Within HSE06, Sc on Al's site in α-Al2O3 (R-3c) (charge +1, spin 1/2, about C1 symmetry, nucleus: Al with 5 O at 1.78 to 1.97 Å, 2.4 Å from the atom with the most spin) (remark: the isotropic part lacks core polarization) is found to have a smallest-magnitude principal value of the ²⁷Al hyperfine tensor of -10.6 MHz, an aluminum-27 A-tensor principal value ranked second by magnitude of -12.8 MHz and a ²⁷Al principal hyperfine constant A_ii (largest in magnitude) of -12.9 MHz.